Computed values

When CB electrons in Ca3Ga5 in Cmcm is calculated with HSE06 with spin–orbit coupling, the Seebeck coefficient S at T = 600 K and doping concentration 1e+21 cm⁻³ is 15 μV/K.